DFT results

Cd2AgZr [#123] by WC → density of states N(E) averaged over approximately EF ± 0.2 eV 1.014 states/eV per atom, average Fermi velocity 3.599 10⁵ m/s
BaTeSe2 [#99], under biaxial strain of +2% in the (001) plane by DFT (PBEsol) (remark: doubtful: the k-points may have missed a band edge, or a crossing of bands) → density of states N(E) averaged over approximately EF ± 0.2 eV 0.080 states/eV per atom
Pt2Mo-type VNi2 [Immm] by AM05 → density of states N(E) averaged over approximately EF ± 0.2 eV 0.857 states/eV per atom, average Fermi velocity 3.485 10⁵ m/s
V5TiSb2 [#115] by SG4 → density of states N(E) averaged over approximately EF ± 0.2 eV 1.138 states/eV per atom
Ti4C3 [Cmmm] by r2SCAN meta-GGA → density of states N(E) averaged over approximately EF ± 0.2 eV 0.444 states/eV per atom
TiVNi2Si4 [P4/mmm] by r2SCAN meta-GGA → density of states N(E) averaged over approximately EF ± 0.2 eV 0.496 states/eV per atom, spin polarization P close to the Fermi level 12.56 %, highest spin magnetic moment among all atomic sites 0.986 μB
WTi5Sb2 [#115] by DFT-LDA (remark: doubtful: the average over energy may be far from the value at the Fermi level itself, and can even change the other way) → density of states N(E) averaged over approximately EF ± 0.2 eV 1.445 states/eV per atom
Cu5Pd [#65] by DFT (PBEsol) → density of states N(E) averaged over approximately EF ± 0.2 eV 0.318 states/eV per atom
SnInSb [#216], lattice fixed to that of AgSnSb by DFT (PBEsol) → density of states N(E) averaged over approximately EF ± 0.2 eV 0.579 states/eV per atom, average Fermi velocity 11.19 10⁵ m/s
NiAu4Ag [P4/mmm], +4.5% shear strain between [100] and [001] by r2SCAN meta-GGA → density of states N(E) averaged over approximately EF ± 0.2 eV 0.448 states/eV per atom, strain energy Es 4.670 meV atom⁻¹, σ_shear 2.123 GPa
ZrTiSn [P4/nmm] by HSE06 hybrid DFT → density of states N(E) averaged over approximately EF ± 0.2 eV 0.695 states/eV per atom
Mg2Y3Sn [P-3m1] by r2SCAN meta-GGA → density of states N(E) averaged over approximately EF ± 0.2 eV 0.604 states/eV per atom, free-carrier plasma energy averaged over all directions 2.467 eV, ab-plane unscreened plasma frequency 2.088 eV, unscreened plasma frequency along c 3.087 eV, direction-averaged ρλ 30.63 10⁻¹⁶ Ω m², basal-plane ρλ 40.22 10⁻¹⁶ Ω m²
Zn2Ti3Ge [#123] by DFT-LDA → density of states N(E) averaged over approximately EF ± 0.2 eV 0.896 states/eV per atom, highest spin magnetic moment among all atomic sites 0.000 μB
VW3C4 [#25] by r2SCAN meta-GGA → density of states N(E) averaged over approximately EF ± 0.2 eV 0.416 states/eV per atom
Nb2Ta2CN [#156] by AM05 → density of states N(E) averaged over approximately EF ± 0.2 eV 0.376 states/eV per atom
Al3Pt2La [#191] by r2SCAN+SOC → density of states N(E) averaged over approximately EF ± 0.2 eV 0.529 states/eV per atom
Pb3Sn3Si2 [#156], under biaxial strain of +1% in the (0001) plane by HSE06 hybrid DFT → density of states N(E) averaged over approximately EF ± 0.2 eV 0.130 states/eV per atom, strain energy Es 1.944 meV atom⁻¹, direction-averaged in-plane stress σip (positive for tension) 0.930 GPa
Mo2Si [#140], strained +3.6% in shear between [100] and [001] by r2SCAN+rVV10 → density of states N(E) averaged over approximately EF ± 0.2 eV 0.731 states/eV per atom
AlZnLa [#44] by r2SCAN meta-GGA → density of states N(E) averaged over approximately EF ± 0.2 eV 0.437 states/eV per atom
BaCaAg2Zn2 [P-3m1] by DFT-LDA → density of states N(E) averaged over approximately EF ± 0.2 eV 0.606 states/eV per atom
Ni3CuN [Pm-3m] by HSE06 hybrid DFT → density of states N(E) averaged over approximately EF ± 0.2 eV 0.669 states/eV per atom
W3V2TaC3 [#156], lattice fixed to that of TaNb2W3C3 by DFT (PBEsol) → density of states N(E) averaged over approximately EF ± 0.2 eV 0.439 states/eV per atom
PbSn3Si2 [#44], lattice fixed to that of Sn3GeSi2 by SG4 → density of states N(E) averaged over approximately EF ± 0.2 eV 0.058 states/eV per atom
Al3ZnHf2 [#166] by HSE06 hybrid DFT → density of states N(E) averaged over approximately EF ± 0.2 eV 0.294 states/eV per atom